Simulation summary

Calculations on Rb2SnAs2 [#72] with SCAN yield a mean electron effective mass of 0.18 m_e.